Q: What does r2SCAN give for Ta2NbN5 in Cmcm?
A: The atomic volume is 12.8 A^3/atom.

Task: estimate the PBEsol result for AsIr2Li in Fm-3m.
Answer: atomic volume 12.8 A^3/atom